Relaxed structures from a DFT study of S on O's site next to a vacancy of Ga in Ga2O3 (C2/m)

They can include metastable forms and reference structures, such as a clean host or a free molecule. Learned potentials proposed many of the starting structures, and made any amorphous part.

A periodic cell (Ga67O101S, charge -3), relaxed in HSE06:
169
Lattice="-3.3507 -4.5598 -11.2842 -1.3888 -12.1593 5.641 -10.8679 6.0797 -5.6454" pbc="T T T"
Ga -13.547 -1.521 -15.254
Ga -13.511 1.522 -15.249
O -13.093 -4.573 -13.51
O -13.088 -1.488 -13.494
O -13.087 1.543 -13.473
Ga -10.164 -0.113 -12.953
O -9.102 -1.554 -12.741
Ga -13.29 -3.035 -12.355
Ga -13.41 -6.068 -12.328
Ga -13.401 0.014 -12.307
O -11.521 -6.092 -11.664
O -11.503 0.016 -11.661
O -5.369 -4.565 -11.611
O -11.607 -3.036 -11.516
O -13.566 -7.623 -10.927
O -7.424 -6.104 -10.899
O -13.614 -4.621 -10.941
O -7.401 -3.065 -10.822
Ga -11.661 -10.671 -10.253
Ga -11.67 -7.599 -10.258
Ga -11.7 -4.506 -10.274
Ga -11.665 -1.567 -10.272
Ga -11.64 1.503 -10.25
Ga -5.545 -6.088 -10.217
Ga -5.556 -3.051 -10.175
O -9.759 -7.642 -9.934
O -3.642 -6.069 -9.902
O -9.775 -4.59 -9.915
O -9.746 -1.496 -9.913
O -9.726 1.522 -9.935
Ga -8.802 -9.197 -9.661
Ga -8.797 -6.106 -9.63
Ga -8.82 -3.048 -9.646
Ga -8.715 0.014 -9.632
O -12.067 -12.161 -9.081
O -11.995 -9.141 -9.101
O -5.873 -7.605 -9.07
O -12 -6.081 -9.111
O -11.988 -0.008 -9.097
O -11.977 3.02 -9.08
O -5.872 -4.582 -9.045
O -12.036 -3.036 -9.018
O -5.862 -1.544 -9.04
O -8.261 -12.182 -7.904
O -8.326 -9.132 -7.903
O -8.334 -6.09 -7.853
O -8.373 -3.062 -7.849
O -8.419 -0.047 -7.821
Ga -5.445 -13.67 -7.306
Ga -5.402 -10.612 -7.323
Ga -11.55 -9.167 -7.317
Ga -5.393 -7.59 -7.296
Ga -11.572 -6.092 -7.335
Ga -5.42 -4.509 -7.276
Ga -11.564 -3.06 -7.275
Ga -5.427 -1.384 -7.267
Ga -11.548 -0.004 -7.322
Ga -11.537 3.029 -7.303
O -10.571 -10.696 -7.058
O -10.59 -7.615 -7.064
O -4.455 -12.159 -7.03
O -4.397 -9.103 -7.016
O -4.449 -6.044 -7.005
O -10.58 -4.584 -6.998
O -4.461 -2.972 -6.997
O -10.601 -1.535 -6.974
O -10.563 1.511 -7.002
O -10.608 4.581 -6.997
Ga -8.646 -10.666 -6.759
Ga -8.628 -13.67 -6.671
Ga -8.677 -7.612 -6.728
Ga -8.672 -4.565 -6.684
Ga -2.551 -3.012 -6.654
Ga -8.696 -1.549 -6.684
Ga -8.595 1.519 -6.728
O -6.771 -10.618 -6.078
O -6.752 -13.687 -5.98
O -12.889 -9.127 -6.016
O -6.765 -7.573 -6.023
O -12.886 -6.097 -6.015
O -6.778 -4.528 -5.998
O -6.81 -1.507 -6.004
O -6.78 1.52 -5.888
O -8.839 -12.207 -5.366
O -8.863 -9.044 -5.396
O -2.725 -7.504 -5.274
O -8.832 -6.049 -5.277
O -2.696 -4.521 -5.268
O -8.848 -3.04 -5.266
O -8.89 -0.006 -5.277
O -8.885 3.051 -5.279
O -2.671 -1.524 -5.243
Ga -6.937 -12.187 -4.602
Ga -6.937 -9.053 -4.642
Ga -13.052 -7.615 -4.598
Ga -6.945 -6.027 -4.581
Ga -6.93 -2.986 -4.587
Ga -7.074 0.024 -4.573
Ga -7.068 3.023 -4.575
O -5.02 -15.203 -4.261
O -5.025 -12.171 -4.279
O -5.018 -9.063 -4.288
O -11.136 -7.618 -4.284
O -5.032 -5.998 -4.272
O -11.215 -4.557 -4.275
O -5.014 -2.918 -4.254
O -11.191 -1.53 -4.266
O -11.179 1.526 -4.275
O -5.114 0.157 -4.241
Ga -4.034 -13.679 -3.981
Ga -4.079 -10.618 -4.009
Ga -10.091 -9.138 -3.996
Ga -4.045 -7.531 -3.994
Ga -10.207 -6.067 -4.003
Ga -4.048 -4.462 -3.987
Ga -10.207 -3.053 -3.984
Ga -4.036 -1.333 -3.976
Ga -10.218 -0.005 -3.984
O -7.261 -7.525 -3.437
O -7.267 -4.505 -3.435
O -7.328 -1.502 -3.425
O -7.279 1.52 -3.38
S -7.596 -10.602 -3.181
Ga -5.575 1.501 -2.616
O -3.494 -10.632 -2.29
O -3.561 -13.681 -2.212
O -9.829 -9.068 -2.181
O -3.586 -7.57 -2.221
O -9.75 -6.056 -2.222
O -3.61 -4.541 -2.21
O -9.744 -3.04 -2.21
O -3.526 -1.502 -2.213
O -3.715 1.508 -2.127
Ga -6.815 -7.698 -1.658
Ga -6.803 -4.548 -1.662
Ga -6.824 -1.42 -1.658
O -5.858 -6.101 -1.383
O -11.982 -4.554 -1.37
O -5.847 -2.997 -1.381
O -5.742 0.006 -1.425
O -5.763 -12.127 -1.199
O -5.768 -9.121 -1.207
Ga -3.864 -12.13 -1.093
Ga -3.871 -9.129 -1.11
Ga -10.059 -4.551 -1.051
Ga -3.933 -3.014 -1.079
Ga -10.082 -7.567 -1.046
Ga -3.95 -6.08 -1.045
Ga -3.887 -0.008 -0.981
O -8.195 -7.602 -0.384
O -2.042 -6.066 -0.387
O -8.159 -4.568 -0.377
O -2.035 -3.043 -0.368
O -2.04 -9.109 -0.347
Ga -6.166 -10.626 -0.074
O -4.122 -10.635 0.212
O -4.1 -4.564 0.343
O -4.076 -7.579 0.376
O -10.224 -6.074 0.36
Ga -2.229 -7.598 1.046
Ga -2.213 -4.556 1.019
Ga -2.333 -10.637 1.057
O -6.506 -9.273 1.384
O -6.407 -6.184 1.356
Ga -5.44 -7.776 1.635
O -2.54 -12.167 2.203
O -2.565 -9.119 2.212
O -2.511 -6.06 2.188
Ga -2.108 -12.148 3.98

A periodic cell (Ga67O101S, charge -1), relaxed in HSE06:
169
Lattice="-3.3507 -4.5598 -11.2842 -1.3888 -12.1593 5.641 -10.8679 6.0797 -5.6454" pbc="T T T"
Ga -13.52 1.519 -15.255
O -13.074 -4.562 -13.493
O -13.087 -1.526 -13.496
O -13.086 1.502 -13.484
Ga -10.193 -3.013 -12.955
Ga -10.32 0.027 -13.011
O -9.198 -4.53 -12.65
O -9.241 -1.463 -12.686
Ga -13.395 -6.072 -12.33
Ga -13.415 -3.038 -12.333
Ga -13.453 -0.005 -12.309
O -11.506 -6.075 -11.656
O -5.39 -4.548 -11.651
O -11.53 -3.056 -11.652
O -11.586 -0.07 -11.645
O -7.434 -6.065 -10.91
O -13.569 -4.586 -10.918
O -7.453 -3.025 -10.92
O -13.507 -7.653 -10.838
Ga -11.598 -7.528 -10.272
Ga -11.698 -1.505 -10.252
Ga -11.625 -10.739 -10.249
Ga -5.547 -6.072 -10.227
Ga -11.682 -4.55 -10.214
Ga -5.551 -3.03 -10.244
Ga -11.747 1.582 -10.249
O -9.777 1.51 -10.051
O -9.735 -7.593 -9.91
O -3.631 -6.08 -9.919
O -9.766 -4.566 -9.906
O -9.78 -1.53 -9.92
Ga -8.808 0.003 -9.657
Ga -8.782 -9.141 -9.627
Ga -8.751 -6.066 -9.587
Ga -8.788 -3.039 -9.612
O -12.089 -12.264 -9.162
O -5.873 -7.601 -9.087
O -11.998 -6.101 -9.075
O -5.868 -4.542 -9.08
O -12.024 -3.033 -9.081
O -5.892 -1.511 -9.085
O -12.013 0.017 -9.092
O -12.078 3.046 -8.983
O -11.589 -9.472 -8.781
O -8.322 -12.15 -7.865
O -8.15 -9.083 -7.913
O -8.186 -6.016 -7.855
O -8.345 0.001 -7.88
O -8.322 -3.03 -7.841
Ga -5.421 -10.657 -7.315
S -11.039 -10.016 -7.312
Ga -5.467 -7.613 -7.306
Ga -11.518 -6.177 -7.273
Ga -5.436 -4.549 -7.293
Ga -11.547 -3.061 -7.307
Ga -5.419 -1.519 -7.306
Ga -11.566 -0.002 -7.324
Ga -11.55 3.046 -7.261
O -4.435 -12.18 -7.003
O -4.459 -9.128 -7.016
O -10.422 -7.517 -7
O -4.484 -6.093 -7.017
O -10.568 -4.569 -7.026
O -4.431 -3.035 -7.006
O -10.58 -1.522 -7.018
O -10.574 1.51 -7.019
O -10.563 4.574 -6.978
Ga -8.623 -10.567 -6.783
Ga -8.713 -13.649 -6.692
Ga -8.647 -7.567 -6.738
Ga -8.671 -4.556 -6.674
Ga -2.49 -3.035 -6.69
Ga -8.669 -1.514 -6.697
Ga -8.671 1.522 -6.735
O -6.792 -13.674 -6.015
O -6.77 -10.66 -6.03
O -6.79 -7.599 -5.996
O -12.905 -6.058 -6.007
O -6.763 -4.527 -5.979
O -6.775 -1.508 -6.014
O -6.785 1.52 -6.035
O -13.103 -9.093 -5.817
O -8.861 -12.144 -5.325
O -8.806 -9.153 -5.311
O -2.738 -7.644 -5.274
O -2.783 -4.649 -5.26
O -8.827 -3.026 -5.265
O -2.773 -1.412 -5.257
O -8.829 -0.006 -5.297
O -8.842 3.02 -5.33
O -8.795 -6.016 -5.236
Ga -6.955 -12.158 -4.624
Ga -6.96 -9.121 -4.608
Ga -13.106 -7.633 -4.604
Ga -6.961 -6.068 -4.573
Ga -6.945 -3.043 -4.591
Ga -6.955 -0.015 -4.607
Ga -6.945 2.98 -4.636
O -5.025 -15.197 -4.278
O -5.033 -12.166 -4.291
O -5.05 -9.134 -4.271
O -11.138 -1.533 -4.257
O -5.064 0.013 -4.252
O -11.15 1.517 -4.282
O -11.176 -7.58 -4.228
O -5.068 -6.096 -4.244
O -11.149 -4.555 -4.248
O -5.047 -3.033 -4.24
Ga -10.205 -9.115 -4.079
Ga -4.048 -13.677 -3.961
Ga -4.053 -10.648 -3.979
Ga -4.068 -7.61 -3.979
Ga -10.164 -6.081 -3.977
Ga -4.082 -4.57 -3.963
Ga -4.067 -1.506 -3.965
Ga -10.164 -0.001 -3.992
Ga -10.157 3.04 -3.994
Ga -10.15 -3.05 -3.95
O -7.284 -10.649 -3.457
O -7.305 -7.609 -3.44
O -7.286 -4.543 -3.394
O -7.296 -1.52 -3.433
O -7.31 1.498 -3.448
O -9.743 -9.134 -2.276
O -3.599 -13.668 -2.201
O -3.595 -10.64 -2.209
O -3.591 -7.599 -2.21
O -9.702 -6.065 -2.183
O -3.609 -4.557 -2.194
O -9.704 -3.055 -2.16
O -3.622 -1.503 -2.186
O -3.614 1.543 -2.198
Ga -6.821 -10.637 -1.686
Ga -6.811 -7.601 -1.684
Ga -6.806 -1.499 -1.671
Ga -6.82 -4.549 -1.626
O -5.842 -12.147 -1.385
O -5.833 -9.119 -1.384
O -5.837 -6.078 -1.386
O -11.961 -4.559 -1.353
O -5.841 -3.025 -1.346
Ga -3.913 -9.125 -1.05
Ga -10.043 -7.624 -1.095
Ga -3.922 -12.161 -1.026
Ga -3.921 -6.079 -1.044
Ga -10.054 -4.573 -0.988
Ga -3.919 -3.033 -1.037
Ga -3.932 0.018 -1.034
O -2.022 -9.122 -0.367
O -8.167 -7.616 -0.404
O -2.029 -6.082 -0.37
O -8.128 -4.551 -0.256
O -2.039 -3.033 -0.34
O -4.059 -7.619 0.346
O -4.089 -10.616 0.365
O -10.176 -6.044 0.409
O -4.083 -4.564 0.356
Ga -2.187 -10.662 1.033
Ga -2.174 -7.619 1.03
Ga -2.2 -4.564 1.049
O -6.339 -6.139 1.289
O -6.419 -9.139 1.353
Ga -5.389 -7.648 1.641
Ga -5.428 -10.652 1.658
O -2.545 -12.158 2.212
O -2.533 -9.129 2.202
O -2.512 -6.103 2.192
Ga -2.08 -12.159 3.977
Ga -2.092 -9.13 3.978

A periodic cell (Ga67O101S, charge +1), relaxed in HSE06:
169
Lattice="-3.3507 -4.5598 -11.2842 -1.3888 -12.1593 5.641 -10.8679 6.0797 -5.6454" pbc="T T T"
Ga -13.544 1.327 -15.251
O -12.949 -4.567 -13.502
O -12.999 1.486 -13.502
O -12.954 -1.516 -13.416
Ga -10.156 -3.025 -12.934
Ga -10.137 0.019 -12.942
O -9.189 -4.564 -12.64
O -9.161 -1.507 -12.64
Ga -13.41 -6.052 -12.365
Ga -13.282 -3.055 -12.289
Ga -13.328 -0.013 -12.278
O -5.405 -4.544 -11.698
O -11.516 -6.091 -11.636
O -11.448 -3.049 -11.592
O -11.44 0.032 -11.613
O -13.594 -7.614 -10.931
O -7.448 -6.11 -10.917
O -13.536 -4.57 -10.919
O -7.427 -3.049 -10.938
O -13.496 -1.513 -10.847
Ga -5.582 -5.978 -10.388
Ga -11.701 -10.645 -10.265
Ga -11.723 -7.585 -10.253
Ga -11.658 -4.553 -10.225
Ga -5.552 -3.08 -10.211
Ga -11.647 -1.514 -10.19
Ga -11.643 1.535 -10.222
O -9.705 1.554 -9.963
O -9.793 -7.571 -9.909
O -9.748 -4.545 -9.888
O -9.737 -1.505 -9.888
Ga -8.829 -9.092 -9.825
O -3.814 -6.205 -9.822
Ga -8.785 -6.061 -9.617
Ga -8.753 -3.024 -9.622
Ga -8.775 0.02 -9.573
O -11.966 -12.121 -9.069
O -12.027 -9.119 -9.109
O -12.044 -6.066 -9.092
O -5.986 -4.61 -9.082
O -5.888 -1.581 -9.066
O -11.955 0.024 -9.069
O -6.098 -7.76 -8.962
O -11.988 -3.047 -9.05
O -11.969 3.047 -9.048
Ga -3.772 -7.628 -8.539
O -8.196 -8.879 -7.989
O -8.329 -12.15 -7.848
O -8.412 -6.08 -7.807
O -8.31 -3.008 -7.843
O -8.331 0.039 -7.811
S -6.652 -8.356 -7.617
Ga -5.376 -10.465 -7.363
Ga -5.424 -13.599 -7.312
Ga -11.646 -9.153 -7.337
Ga -11.642 -6.033 -7.323
Ga -5.383 -4.781 -7.335
Ga -11.543 -3.039 -7.282
Ga -5.429 -1.637 -7.287
Ga -11.498 0.007 -7.311
O -4.222 -9.043 -7.163
O -4.323 -6.246 -7.16
Ga -11.531 3.059 -7.245
O -10.506 -10.586 -7.052
O -10.7 -7.599 -7.062
O -4.463 -12.062 -7.028
O -10.571 -4.575 -6.987
O -4.467 -3.176 -7.021
O -10.555 -1.526 -6.995
O -10.56 1.536 -6.987
O -10.58 4.597 -7.004
Ga -8.647 -13.712 -6.708
Ga -8.641 -4.497 -6.706
Ga -2.554 -3.097 -6.711
Ga -8.656 -1.475 -6.666
Ga -8.666 -10.759 -6.581
Ga -8.944 -7.456 -6.603
Ga -8.636 1.596 -6.64
O -6.774 -13.676 -6.01
O -6.784 -10.626 -5.996
O -12.913 -9.135 -5.995
O -12.941 -6.072 -6.012
O -6.764 -4.667 -6.021
O -6.775 -1.555 -5.999
O -6.736 1.446 -5.981
O -8.751 -9.024 -5.385
O -8.721 3.06 -5.41
O -2.674 -4.574 -5.274
O -8.815 -3.057 -5.275
O -2.7 -1.551 -5.281
O -8.834 0.011 -5.253
O -8.817 -12.169 -5.244
O -8.79 -6.125 -5.226
Ga -6.908 -12.252 -4.583
Ga -13.082 -7.61 -4.594
Ga -6.936 -2.986 -4.595
Ga -6.948 0.025 -4.577
Ga -7.038 3.052 -4.557
Ga -6.928 -9.294 -4.47
Ga -6.938 -5.943 -4.494
O -5.033 -9.183 -4.391
O -5.042 -6.091 -4.368
O -5.039 -15.325 -4.261
O -5.017 -12.23 -4.272
O -11.138 -7.566 -4.342
O -11.159 -4.518 -4.285
O -5.034 -3.051 -4.276
O -11.151 -1.445 -4.27
O -5.027 -0.009 -4.268
O -11.289 1.591 -4.194
Ga -4.072 -7.638 -4.067
Ga -4.058 -13.79 -3.985
Ga -4.023 -10.703 -4.009
Ga -10.154 -9.074 -4.01
Ga -4.04 -4.573 -4.027
Ga -10.179 -2.976 -3.983
Ga -4.045 -1.524 -3.996
Ga -10.175 0.136 -3.957
Ga -10.208 -6.036 -3.938
O -7.168 -7.623 -3.576
O -7.301 -10.751 -3.399
O -7.313 -4.492 -3.407
O -7.263 -1.508 -3.43
O -7.242 1.524 -3.412
O -9.613 -9.085 -2.292
O -3.652 -7.647 -2.274
O -3.596 -4.584 -2.255
O -3.59 -13.735 -2.21
O -3.611 -10.674 -2.226
O -9.72 -6.068 -2.191
O -9.734 -3.028 -2.205
O -3.588 -1.528 -2.216
O -3.592 1.52 -2.24
Ga -6.83 -7.623 -1.705
Ga -6.839 -1.514 -1.654
Ga -6.818 -10.727 -1.613
Ga -6.847 -4.547 -1.636
O -5.863 -9.162 -1.462
O -5.853 -6.081 -1.454
O -5.834 -12.255 -1.38
O -11.983 -4.509 -1.382
O -5.843 -3.04 -1.357
Ga -3.942 -12.202 -1.06
Ga -3.948 -9.147 -1.075
Ga -3.94 -6.133 -1.141
Ga -3.93 -3.059 -1.109
Ga -3.947 0.011 -1.098
Ga -10.037 -7.635 -1.005
Ga -10.083 -4.554 -1.034
O -2.049 -9.122 -0.373
O -8.114 -7.509 -0.398
O -2.047 -6.121 -0.447
O -8.177 -4.546 -0.354
O -2.076 -3.051 -0.343
O -4.115 -10.636 0.339
O -4.112 -7.611 0.312
O -4.089 -4.584 0.276
O -10.249 -6.104 0.372
Ga -2.196 -4.7 0.884
Ga -2.223 -10.632 1.037
Ga -2.2 -7.629 1.035
O -6.446 -9.098 1.343
O -6.406 -6.059 1.386
Ga -5.47 -10.621 1.627
Ga -5.432 -7.601 1.643
O -2.603 -6.118 2.148
O -2.528 -12.154 2.187
O -2.551 -9.117 2.201
Ga -2.062 -12.121 3.954

A periodic cell (Ga67O101S, charge +3), relaxed in HSE06:
169
Lattice="-3.3507 -4.5598 -11.2842 -1.3888 -12.1593 5.641 -10.8679 6.0797 -5.6454" pbc="T T T"
Ga -13.471 1.534 -15.265
O -13.025 -4.568 -13.485
O -13.036 -1.514 -13.511
O -12.966 1.589 -13.469
Ga -10.158 -3.048 -12.98
Ga -10.179 -0.05 -12.965
O -9.18 -4.559 -12.655
O -9.178 -1.535 -12.666
Ga -13.399 -6.077 -12.363
Ga -13.375 -3.035 -12.358
Ga -13.353 -0.028 -12.338
O -5.377 -4.551 -11.653
O -11.502 -3.033 -11.677
O -11.484 -6.086 -11.584
O -11.51 0.002 -11.642
O -13.519 -7.601 -10.987
O -7.45 -6.077 -10.907
O -13.519 -4.609 -10.882
O -7.444 -3.042 -10.92
O -13.542 -1.536 -10.929
Ga -11.621 -7.726 -10.476
Ga -11.638 -4.453 -10.336
Ga -5.533 -6.068 -10.226
Ga -5.56 -3.035 -10.238
Ga -11.685 -1.541 -10.184
Ga -11.67 1.445 -10.175
O -3.608 -6.051 -9.906
O -9.794 -4.576 -9.9
O -9.778 -1.536 -9.921
O -9.774 1.512 -9.931
O -9.849 -7.6 -9.84
Ga -8.815 -9.121 -9.631
Ga -8.805 -6.092 -9.614
Ga -8.78 -3.048 -9.611
Ga -8.793 -0.015 -9.616
O -12.057 -9.171 -9.216
O -12.043 -12.177 -9.102
O -5.861 -7.576 -9.051
O -5.867 -4.547 -9.085
O -12.027 -3.088 -9.066
O -5.904 -1.513 -9.099
O -12.048 2.99 -9.052
O -12.032 -0.038 -9.045
O -12.201 -6.185 -8.861
O -14.113 -7.418 -7.997
O -8.294 -6.139 -7.864
O -8.255 -3.039 -7.865
O -8.371 -12.124 -7.836
O -8.47 -9.068 -7.829
O -8.331 -0.021 -7.849
S -12.603 -6.96 -7.671
Ga -11.901 -9.363 -7.437
Ga -5.442 -13.648 -7.272
Ga -5.428 -10.625 -7.284
Ga -5.308 -7.581 -7.312
Ga -5.443 -4.555 -7.308
Ga -11.501 -3.226 -7.274
Ga -5.506 -1.53 -7.327
Ga -11.56 -0.078 -7.266
Ga -11.575 2.993 -7.264
O -4.419 -3.009 -7.059
O -10.605 4.541 -7.094
O -4.442 -12.146 -6.966
O -10.662 -10.611 -7.039
O -4.395 -9.133 -7.001
O -4.377 -6.031 -7.023
O -10.509 -4.659 -6.978
O -10.594 -1.601 -7.01
O -10.593 1.473 -7.016
Ga -8.666 -13.663 -6.679
Ga -8.705 -10.616 -6.676
Ga -8.405 -7.582 -6.665
Ga -8.712 -4.573 -6.736
Ga -8.694 -1.549 -6.695
Ga -8.683 1.502 -6.711
Ga -2.641 -3.172 -6.492
O -12.892 -6.177 -6.426
O -6.778 -13.659 -5.982
O -6.786 -10.617 -6.007
O -12.993 -9.137 -5.981
O -6.642 -7.617 -6
O -6.778 -4.576 -6.024
O -6.78 -1.523 -5.999
O -6.791 1.523 -6.024
O -8.852 -12.133 -5.288
O -8.822 -9.082 -5.319
O -8.789 -6.167 -5.312
O -8.804 -3.024 -5.273
O -2.692 -1.479 -5.334
O -8.832 -0.007 -5.285
O -8.836 3.04 -5.324
O -2.709 -4.599 -5.216
Ga -6.962 -12.144 -4.601
Ga -6.894 -9.129 -4.585
Ga -6.913 -6.075 -4.589
Ga -6.945 -3.039 -4.622
Ga -6.956 -0.01 -4.612
Ga -6.953 3.018 -4.627
Ga -13.082 -7.692 -4.501
O -11.172 -7.625 -4.525
O -4.992 -9.124 -4.261
O -5.013 -6.085 -4.266
O -11.18 -4.533 -4.267
O -5.004 -3.039 -4.304
O -5.018 0.015 -4.307
O -11.15 1.532 -4.254
O -5 -15.178 -4.219
Ga -4.049 -13.655 -4.171
O -5.028 -12.147 -4.235
O -11.169 -1.5 -4.245
Ga -10.215 -6.087 -4.118
Ga -4.013 -10.631 -3.955
Ga -10.173 -9.12 -4.033
Ga -4.015 -7.597 -3.981
Ga -10.158 -3.017 -4.018
Ga -4.07 -1.507 -3.961
Ga -10.159 0.013 -3.98
Ga -10.152 3.051 -4.006
Ga -4.065 -4.569 -3.92
O -7.247 -7.61 -3.452
O -7.257 -4.559 -3.466
O -7.279 1.511 -3.459
O -7.291 -10.63 -3.449
O -7.25 -1.524 -3.433
O -9.752 -9.13 -2.257
O -9.782 -6.123 -2.318
O -3.659 -10.632 -2.154
O -3.557 -7.568 -2.206
O -3.588 -4.536 -2.165
O -9.708 -3.037 -2.233
O -3.567 -1.505 -2.205
O -3.559 1.53 -2.186
Ga -6.855 -10.611 -1.678
Ga -6.796 -7.607 -1.679
Ga -6.767 -4.572 -1.718
Ga -6.806 -1.517 -1.666
O -5.888 -12.173 -1.414
O -5.822 -9.127 -1.352
O -5.813 -6.088 -1.377
O -11.993 -4.553 -1.391
O -5.84 -3.038 -1.332
Ga -10.068 -4.611 -1.179
Ga -3.894 -9.054 -1.062
Ga -10.078 -7.62 -1.11
Ga -3.914 -6.062 -1.025
Ga -3.921 -3.018 -1.011
Ga -3.922 0.011 -1.021
Ga -4.128 -12.001 -0.896
O -8.162 -4.609 -0.474
O -8.174 -7.613 -0.414
O -2.042 -9.155 -0.335
O -2.042 -6.07 -0.331
O -2.039 -3.029 -0.329
O -10.227 -6.087 0.289
O -4.056 -10.657 0.445
O -4.084 -7.592 0.368
O -4.1 -4.536 0.398
Ga -8.328 -6.165 0.947
Ga -2.199 -7.538 1.059
Ga -2.199 -4.537 1.079
Ga -2.194 -10.48 1.152
O -6.436 -6.083 1.349
O -6.427 -9.109 1.368
Ga -5.464 -10.619 1.711
Ga -5.433 -7.592 1.661
O -2.464 -12.153 2.106
O -2.561 -6.044 2.237
O -2.588 -9.031 2.259
Ga -2.098 -12.164 3.951

A periodic cell (Ga67O101S, charge +2, net moment 1 μB), relaxed in HSE06:
169
Lattice="-3.3507 -4.5598 -11.2842 -1.3888 -12.1593 5.641 -10.8679 6.0797 -5.6454" pbc="T T T"
Ga -13.496 1.522 -15.271
O -13.042 -4.573 -13.484
O -13.053 -1.529 -13.513
O -13.057 1.533 -13.483
Ga -10.166 -3.028 -12.977
Ga -10.19 0.008 -12.959
O -9.194 -4.553 -12.655
O -9.193 -1.513 -12.672
Ga -13.403 -6.085 -12.356
Ga -13.404 -3.038 -12.358
Ga -13.384 -0.034 -12.349
O -5.381 -4.56 -11.668
O -11.516 -3.035 -11.679
O -11.495 -6.093 -11.57
O -11.524 -0.001 -11.647
O -13.526 -7.615 -10.976
O -7.452 -6.076 -10.916
O -13.541 -4.597 -10.894
O -7.453 -3.054 -10.92
O -13.558 -1.537 -10.933
Ga -11.618 -7.745 -10.428
Ga -11.687 -10.687 -10.251
Ga -11.652 -4.456 -10.335
Ga -5.54 -6.075 -10.237
Ga -5.566 -3.042 -10.243
Ga -11.693 -1.532 -10.201
Ga -11.657 1.462 -10.225
O -9.814 -7.605 -9.861
O -3.621 -6.067 -9.93
O -9.802 -4.583 -9.902
O -9.783 -1.54 -9.924
O -9.767 1.506 -9.922
Ga -8.791 -9.134 -9.629
Ga -8.797 -6.092 -9.61
Ga -8.791 -3.054 -9.611
Ga -8.79 -0.023 -9.621
O -12.054 -12.177 -9.092
O -11.969 -9.133 -9.116
O -5.871 -7.587 -9.074
O -5.862 -4.554 -9.086
O -12.034 -3.08 -9.074
O -5.898 -1.525 -9.09
O -12.029 -0.024 -9.066
O -12.048 2.985 -9.062
O -12.278 -6.141 -8.888
O -14.191 -7.391 -7.999
O -8.342 -9.126 -7.852
O -8.298 -6.15 -7.86
O -8.263 -3.045 -7.867
O -8.314 -12.172 -7.848
O -8.334 -0.025 -7.849
S -12.66 -6.93 -7.693
Ga -5.452 -13.662 -7.278
Ga -5.437 -10.638 -7.298
Ga -11.389 -9.025 -7.299
Ga -5.389 -7.594 -7.311
Ga -5.426 -4.553 -7.306
Ga -11.505 -3.219 -7.283
Ga -5.495 -1.545 -7.318
Ga -11.561 -0.071 -7.289
Ga -11.57 2.995 -7.28
O -4.395 -3.01 -7.051
O -10.598 4.541 -7.086
O -4.446 -12.159 -6.976
O -10.566 -10.66 -7.02
O -4.429 -9.13 -7.012
O -4.419 -6.065 -7.016
O -10.515 -4.651 -6.99
O -10.597 -1.595 -7.019
O -10.591 1.475 -7.018
Ga -8.68 -13.678 -6.678
Ga -8.665 -10.66 -6.692
Ga -8.55 -7.62 -6.678
Ga -8.717 -4.589 -6.737
Ga -8.696 -1.555 -6.698
Ga -8.684 1.499 -6.706
Ga -2.555 -3.17 -6.557
O -12.941 -6.134 -6.446
O -6.778 -13.684 -5.982
O -6.778 -10.647 -6.004
O -12.919 -9.108 -6.021
O -6.722 -7.62 -6.007
O -6.781 -4.569 -6.03
O -6.783 -1.528 -5.998
O -6.798 1.522 -6.018
O -8.836 -12.171 -5.279
O -8.812 -9.118 -5.298
O -8.811 -6.152 -5.304
O -8.811 -3.024 -5.273
O -2.692 -1.481 -5.344
O -8.835 -0.01 -5.284
O -8.842 3.039 -5.315
O -2.699 -4.582 -5.24
Ga -6.965 -12.156 -4.595
Ga -6.919 -9.121 -4.594
Ga -6.934 -6.084 -4.61
Ga -6.95 -3.044 -4.62
Ga -6.959 -0.012 -4.608
Ga -6.959 3.031 -4.619
Ga -13.075 -7.717 -4.54
O -11.166 -7.625 -4.455
O -5.038 -12.146 -4.251
O -5.014 -9.116 -4.277
O -5.025 -6.079 -4.278
O -11.184 -4.537 -4.267
O -5.015 -3.04 -4.303
O -11.169 -1.511 -4.254
O -5.022 0.005 -4.307
O -11.155 1.521 -4.265
O -5.013 -15.185 -4.236
Ga -4.068 -13.66 -4.173
Ga -10.214 -6.085 -4.091
Ga -4.037 -10.623 -3.966
Ga -10.165 -9.129 -4.018
Ga -4.035 -7.592 -3.991
Ga -4.058 -4.565 -3.951
Ga -10.159 -3.025 -4.012
Ga -4.06 -1.516 -3.98
Ga -10.165 0.003 -3.983
Ga -10.166 3.043 -4.005
O -7.292 -10.633 -3.45
O -7.269 -4.564 -3.467
O -7.281 1.512 -3.458
O -7.26 -7.604 -3.444
O -7.263 -1.525 -3.429
O -9.773 -6.115 -2.292
O -3.699 -10.617 -2.164
O -9.74 -9.132 -2.241
O -3.57 -7.569 -2.218
O -3.595 -4.54 -2.188
O -9.709 -3.042 -2.228
O -3.576 -1.51 -2.217
O -3.573 1.517 -2.187
Ga -6.869 -10.606 -1.679
Ga -6.82 -7.596 -1.667
Ga -6.782 -4.57 -1.715
Ga -6.818 -1.515 -1.658
O -5.907 -12.168 -1.409
O -5.821 -6.084 -1.38
O -11.994 -4.563 -1.4
O -5.842 -9.117 -1.35
O -5.845 -3.036 -1.345
Ga -10.066 -4.607 -1.15
Ga -3.912 -9.051 -1.067
Ga -10.067 -7.616 -1.09
Ga -3.92 -6.061 -1.041
Ga -3.924 -3.026 -1.031
Ga -3.932 0 -1.027
Ga -4.147 -12 -0.899
O -8.162 -4.604 -0.454
O -8.182 -7.6 -0.388
O -2.042 -6.078 -0.352
O -2.049 -9.158 -0.346
O -2.042 -3.036 -0.349
O -10.221 -6.068 0.321
O -4.07 -10.652 0.442
O -4.086 -7.598 0.358
O -4.095 -4.547 0.374
Ga -2.198 -7.553 1.041
Ga -2.199 -10.497 1.139
Ga -2.2 -4.547 1.062
O -6.431 -9.114 1.369
O -6.421 -6.093 1.354
Ga -5.474 -10.626 1.709
Ga -5.426 -7.604 1.664
O -2.466 -12.168 2.088
O -2.583 -9.045 2.247
O -2.55 -6.06 2.217
Ga -2.1 -12.173 3.934
